Computed values

Compound  Space group  System  Method  Remark  Result
α-cristobalite SiO2(101) slab with 4.9 single Si–OH groups per square nanometer of surface  -  reaction O-H* + Al(iBu)3 → O-Al(iBu)2* + isobutane (first ligand exchange), simulation cell of area 1.63 nm²  r²SCAN+rVV10  -  highest occupied level of the slab (after the step, with any gaseous product gone, relative to vacuum) -6.10 eV; lowest unoccupied level of the slab (after the step, with any gaseous product gone, relative to vacuum) -1.53 eV; change in the cell's outward dipole (after the step, with any gaseous product gone, from the surface before the step) 0.12 e Å
N_O-F complex near the a-SiO2/a-InGaZnO4 interface  -  z = 1.3 Å into amorphous InGaZnO4, with z = 0 at interface 1  r2SCAN meta-GGA  one site in one model; one charge is only metastable; the glass itself may hold the carrier; its depth differs with its charge; the same calculation in HSE06 missed its lab check  transition level above valence band of amorphous InGaZnO4 (-1/-2) 1.66 eV
aqueous cleavage of the Ge-Ge bond of Ge(OH)2-Ge on an edge of a ten-atom cage cut from germanium and capped with H, as on a (100) face (a cluster model of germanium) by OH⁻  -  with 3 extra explicit water molecules and 1 M etchant, via an associative route  PBE0-D3(BJ)/SMD//B3LYP-D4  this method missed its lab check  Gibbs energy of the product complex relative to the separated reactants (25 °C) 26.2 kJ/mol
Cu  Fm-3m, no. 225  ordered alloy with La substituting for 1 of 16 Cu atoms, neutral Cu15La cell, space group Im-3m  r2SCAN meta-GGA  -  mean lattice constant a (of the host's cell) 3.724 Å
amorphous In-Zn oxide (In:Zn = 1:5)  -  Zn atom (neighbours O at 1.90, 1.99, 2.03 and 2.06 Å; nearest metal Zn at 2.68 Å; 2.35 Å from the defect) at interstitial H (charge +1; as a hydroxyl; nearest metals Zn at 2.3 Å, Zn at 2.4 Å, In at 2.5 Å, In at 2.7 Å and Zn at 2.9 Å)  HSE06 ΔSCF on r²SCAN geometries  not checked against measurements; a learned potential made the glass; without the cell's charged background, about 0.2 eV higher per unit of positive charge  core-level Zn 2p binding-energy shift (relative to its element's mean in the defect-free film) 0.27 eV
InGaZnO4 (amorphous, quench rate = 3 K/ps)  -  O atom (neighbours Zn at 1.88 Å (which has 4 O), Zn at 1.93 Å (4 O), Zn at 2.11 Å (4 O), In at 2.13 Å (3 O); 2.5 Å from the defect) at an O vacancy (charge 0; the missing O was bonded to 2 In and 2 Zn; nearest metals In at 1.9 Å, In at 1.9 Å, Zn at 2.2 Å, Zn at 2.3 Å and Ga at 3.4 Å), 1 eV smearing, energy calibration from the experimental ZnO peak position  r²SCAN with half a core hole  such values missed their lab check; a learned potential made the glass  onset of the O K-edge absorption (where the cross-section reaches 0.25 Mb) 531.73 eV; centroid of the O K-edge absorption (over 528 to 548 eV) 538.91 eV; peak energy of the O K-edge absorption (1st of 4 peaks) 535.1 eV; peak energy of the O K-edge absorption (2nd of 4 peaks) 537.9 eV; peak energy of the O K-edge absorption (3rd of 4 peaks) 543.3 eV; peak energy of the O K-edge absorption (4th of 4 peaks) 547.5 eV
non-crystalline Ga-Zn oxide of metal composition Ga:Zn = 1:1  -  O atom (bonded to 2 Ga and 1 Zn; 2.52 Å from the defect) at interstitial H (charge -1; as H on metal; nearest metals Zn at 1.6 Å, Zn at 1.7 Å, Ga at 3.2 Å, Ga at 3.2 Å and Ga at 3.5 Å)  r2SCAN meta-GGA  such values missed their lab check; a learned potential made the glass; usually not the lowest form at this charge; includes a lasting rearrangement of the glass  quadrupole coupling C_Q of ¹⁷O -3.84 MHz; field-gradient asymmetry η 0.26
ZnTe  F-43m  in shear on (111) along [1-10], other stresses relaxed  RPBE  the same calculation in r2SCAN missed its lab check; another distortion may set in much earlier  ideal shear strength (first peak of the true stress) 3.72 GPa
the reaction NiO(iPr-dad)* → NiO* + iPr-dad* on Ni(111)  -  iPr-dad: 1,4-diisopropyl-1,4-diazabutadiene  harmonic transition-state theory on r²SCAN+rVV10//rev-vdW-DF2  the same calculation in rev-vdW-DF2 missed its lab check on barriers; its magnetic state may differ from rev-vdW-DF2's  log10 of the forward rate constant in s⁻¹ (200 °C) 2.8; log10 of the forward rate constant in s⁻¹ (300 °C) 4.5; log10 of the forward rate constant in s⁻¹ (400 °C) 5.8
polar orthorhombic (Pca21) Hf0.5Zr0.5O2 with Ba on 6.25% of the cation sites and compensating vacancies on 3.12% of the O sites  -  (111) film at 0% biaxial strain, one quasi-random Hf15Zr15Ba2O62 cell, single domain, axis 1 the long one and 3 along the polarization as counted from fluorite  DFT-LDA  not checked against measurements  piezoelectric constant d33,f of a clamped film (along its normal) -3.90 pm/V
lone H ad-atom on Pt(100)  -  -  r²SCAN+rVV10  not checked against measurements  adsorption energy from the free atom (negative if bound) -3.136 eV
W  Im-3m, no. 229  ordered alloy with V substituting for 1 of 16 W atoms, charge-neutral W15V cell with Pm-3m symmetry, uniaxial tensile loading along [100], all other stress components relaxed to zero  r2SCAN meta-GGA  -  transverse strain (along [010], at 15% tensile strain) -4.3 %; transverse strain (along [010], at 17.5% tensile strain) -5.2 %; transverse strain (along [010], at 18.8% tensile strain) -5.6 %; transverse strain (along [010], at 20% tensile strain) -6.1 %
hydroxylated alpha-Al2O3 (0001) carrying 15.3 × 10¹⁴ bridging OH/cm²  -  band of the rock of CH3 bonded to C (mixed with the twist of CH2 bonded to C and Zn; the higher in wavenumber of 2 such; one mode per cell) at the reacting site after the step O-SiMe3* + ZnEt2 → O-ZnEt* + SiMe3Et (earlier: SiMe3(NMe2) binds at O-H and loses NMe2 as HNMe2), simulation cell of 1.4 nm²  DFT (PBEsol)  such values missed their lab check in r2SCAN+rVV10; another conformer than in r2SCAN+rVV10; the product may have lower forms  harmonic wavenumber 1202 cm-1
the reaction chd* → cyclo[CH2CHCHCHCHCH]* + H* on Ir(111) precovered with 6.8 Cl per nm²  -  1.03 nm² cell, chd: 1,3-cyclohexadiene  harmonic transition-state theory on RPBE//rev-vdW-DF2  the barrier may be too high, as the path starts above the reactants' lowest state; the layer rearranges into a higher form than its reference, and a lower one may exist; any barrier to entering the layer is left out; may be too fast, as any rise to the separated fragments isn't counted  log10 of the reaction probability per collision from the gas (300 °C, if the layer doesn't block it) -22.1
ZnEt2 adsorbed on bare Ag(111)  -  coverage 0.87 per nm², intact  r²SCAN+rVV10  -  net Bader charge on the adsorbate -0.05 e; work function change on adsorption -0.34 eV
monoclinic HfO2  P21/c  S on O's site next to Sc on Hf's site, charge 0, spin 1/2, on the O site with 3 Hf at a mean 2.08 Å, about C1 symmetry  PBEsol on HSE06 geometries  this charge is never the stable one  net spin on all the Hf atoms 0.03 electrons; net spin on all the O atoms 0.46 electrons; net spin on all the S atoms 0.49 electrons; net spin on all the Sc atoms 0.02 electrons
BaTiO3 (perovskite, 8 f.u.) with Y-for-Ti substitution (×1) and interstitial H (×1)  -  0 K clamped monodomain response, lowest-energy atomic arrangement found, zero-stress geometry in P1, axes apc ≤ bpc ≤ cpc  DFT-LDA  the same calculation in r2SCAN+rVV10 missed its lab check; the cell is polar, so this may be a frozen ferroelectric's response  lowest principal static permittivity 25.8; middle principal static permittivity 41.2; highest principal static permittivity 78.6
conversion of one adsorbed N2H4 to 2 adsorbed NH2 species on the molybdenum (321) surface precovered by (CH3)3CN at an areal density of 3.0 per nm²  -  A = 1.67 nm²  rev-vdW-DF2  this method missed its lab check on clean surfaces' barriers; the layer has a lower arrangement that the search missed; the layer rearranges into a higher form than its reference, and a lower one may exist; the search may have missed a lower arrangement of the layer  activation barrier from the adsorbed reactant 0.22 eV; reverse activation barrier from the separately adsorbed products 3.55 eV
Sb on Hf's site in free-standing monolayer 1T-HfS2  -  -  rev-vdW-DF2  not checked against measurements  formation energy when neutral (from solid Sb and hcp Hf) 4.81 eV
amorphous Si3N4 with 4.3 NH2 and 4.3 NH per nm²  -  etch step (*N)3Si(NH2) + HF(g) + HF(g) → (*N)3SiF + HF(g) + NH3(g) (HF replacing NH2, with a second HF as the proton's relay), at a site where one Si atom starts bonded to N at 1.73, N at 1.73, N at 1.79, N at 1.79 Å, 1.16 nm² cell  r²SCAN+rVV10  a proton is already shared or passed in the adsorbed state; one patch of a glass that a learned potential made; one site of one small amorphous model; the surface is metastable, as it has a lower form  zero-point correction to the co-adsorption energy of both molecules before reaction 0.19 eV
N dangling bond backed by two Al and one Ga, with the N replaced by Se, near the Si3N4/polar Al0.25Ga0.75N interfaces  -  1.0 Å from the Si3N4/N-face Al0.25Ga0.75N(000-1) interface (interface 2), on the Al0.25Ga0.75N side  TASK  one site in one model; shallow levels aren't counted; the carrier is trapped on other atoms nearby; its depth differs with its charge  stable charge with the Fermi level at the VBM of Al0.25Ga0.75N 2 e; stable charge with the Fermi level at the CBM of Al0.25Ga0.75N 0.00 e
Ru(0001) (clean)  -  band of the twist of CH2 bonded to O and Ru (mixed with the rock of CH2 bonded to O and Ru; one mode per cell) at the reacting site after the step OMe* → H2C=O* + H* (earlier: OMe is adsorbed alone), simulation cell of 1.0 nm²  r²SCAN+rVV10  such values missed their lab check in r2SCAN+rVV10; the product may have lower forms  harmonic wavenumber 1172 cm-1; harmonic wavenumber with D in place of H 894 cm-1
Ruddlesden-Popper Sr5Ti4O13 with 2 Al for Ti and 1 O vacancy in 2 formula units  -  lowest arrangement found, stress-free, space group C2, the ideal Ruddlesden-Popper cell's axes a ≤ b  r²SCAN+rVV10  not checked against measurements  lattice constant a 3.850 Å; lattice constant b 3.850 Å; lattice constant c 35.939 Å; volume per formula unit 266.36 Å³; mean bond angle at the anions that join octahedra 172.1 degrees
polar orthorhombic (Pca21) ZrO2 with La on 6.25% of the cation sites and Nb on 6.25% of the cation sites  -  clamped to the polar phase's (001) plane at 0% biaxial strain, in its own lowest orientation, one quasi-random Zr28La2Nb2O64 cell  r²SCAN+rVV10  -  effective coordination number of O 3.3; mean bond length of O 2.143 Å